hexagonal Cu$_3$Ti$_2$Zr$_2$ in P6/mmm / PBEsol with the coupling to phonons / Sommerfeld coefficient γ: 33.67 mJ/(mol K²)
LuHfAu4 in P4/mmm / PBEsol with the coupling to phonons / Sommerfeld coefficient γ: 3.98 mJ/(mol K²)
LiNb2Se4 in P-3m1 / PBEsol with the coupling to phonons / Sommerfeld coefficient γ: 13.20 mJ/(mol K²)
cubic OsV$_2$Ta in F$\bar{4}$3m / PBEsol with the coupling to phonons / Sommerfeld coefficient γ: 5.85 mJ/(mol K²)
Zn3Al in Pm-3m / PBEsol with the coupling to phonons / Sommerfeld coefficient γ: 4.17 mJ/(mol K²)
orthorhombic Sn$_2$Y in Cmmm / PBEsol with the coupling to phonons / Sommerfeld coefficient γ: 4.10 mJ/(mol K²)
cubic Tc$_2$TaZr in Fm$\bar{3}$m / PBEsol with the coupling to phonons / Sommerfeld coefficient γ: 14.05 mJ/(mol K²)
Zr2CN in R-3m / PBEsol with the coupling to phonons / Sommerfeld coefficient γ: 3.47 mJ/(mol K²)
β″-Al$_3$Mg / PBEsol with the coupling to phonons / Sommerfeld coefficient γ: 4.81 mJ/(mol K²)
trigonal Zr$_6$N in P$\bar{3}$1m / PBEsol with the coupling to phonons / Sommerfeld coefficient γ: 35.12 mJ/(mol K²)
MgPt in P4/mmm / PBEsol with the coupling to phonons / Sommerfeld coefficient γ: 1.11 mJ/(mol K²)
tetragonal GaInLa$_6$ in P4/mmm / PBEsol with the coupling to phonons / Sommerfeld coefficient γ: 80.53 mJ/(mol K²)
cubic Hf$_3$ScBN$_3$ in Pm$\bar{3}$m / PBEsol with the coupling to phonons / Sommerfeld coefficient γ: 3.74 mJ/(mol K²)
cubic BeCu in P2$_1$3 / PBEsol with the coupling to phonons / Sommerfeld coefficient γ: 2.37 mJ/(mol K²)
cubic BePdAs in F$\bar{4}$3m / PBEsol with the coupling to phonons / Sommerfeld coefficient γ: 5.03 mJ/(mol K²)
SbSe2 in P-3m1 / PBEsol with the coupling to phonons / Sommerfeld coefficient γ: 9.93 mJ/(mol K²)
Nb2CH in P3m1 / PBEsol with the coupling to phonons / Sommerfeld coefficient γ: 3.39 mJ/(mol K²)
trigonal AgPd$_2$H$_2$ in P3m1 / PBEsol with the coupling to phonons / Sommerfeld coefficient γ: 4.14 mJ/(mol K²)
SrLaTl2 in Fm-3m / PBEsol with the coupling to phonons / Sommerfeld coefficient γ: 14.27 mJ/(mol K²)
cubic In$_3$CdSb$_4$ in P$\bar{4}$3m / PBEsol with the coupling to phonons / Sommerfeld coefficient γ: 9.22 mJ/(mol K²)
cubic SnHgLi$_2$ in Fm$\bar{3}$m / PBEsol with the coupling to phonons / Sommerfeld coefficient γ: 5.63 mJ/(mol K²)
hexagonal Pb$_2$OsZr$_6$ in P$\bar{6}$2m / PBEsol with the coupling to phonons / Sommerfeld coefficient γ: 56.54 mJ/(mol K²)
hexagonal Zn$_3$Ru in P6$_3$/mmc / PBEsol with the coupling to phonons / Sommerfeld coefficient γ: 5.37 mJ/(mol K²)
ullmannite-type PdSbSe / PBEsol with the coupling to phonons / Sommerfeld coefficient γ: 4.34 mJ/(mol K²)